First-principles data

anion-substituted WZ Zn₀.₆₇Mg₀.₃₃O ([S] = 2.08% of anions) (relaxed lattice parameters and positions (zero stress), one Zn₃₂Mg₁₆O₄₇S SQS, no configurational averaging) was studied in HSE (remark: this method missed its lab check), where its calculated energy gap (counting any defect levels) equals 3.1 eV.